Task: estimate the DFT (r2SCAN) result for an O atom (bonded to 3 Ga at 1.83 to 2.05 Å) (the lower in coupling of 2 such) in amorphous In-Ga oxide (In:Ga = 1:1) (defect-free, quenched sample 3) (remark: such values missed their lab check; a learned potential made the glass).
Answer: ¹⁷O NMR quadrupolar coupling parameter C_Q 4.75 MHz and electric field gradient asymmetry parameter 0.37

Task: estimate the DFT (r2SCAN) result for an O atom (bonded to 1 In and 2 Ga; 3.46 Å from the defect) at an O vacancy (charge 0; the missing O was bonded to 2 In and 1 Ga; nearest metals In at 1.9 Å, In at 2.0 Å, Ga at 2.9 Å, Zn at 3.9 Å and Zn at 4.0 Å) in low-density amorphous structure of InGaZnO₄ at 5.53 grams per cubic centimetre (remark: such values missed their lab check; a learned potential made the glass).
Answer: ¹⁷O NMR quadrupolar coupling parameter C_Q 4.17 MHz and electric field gradient asymmetry parameter 0.78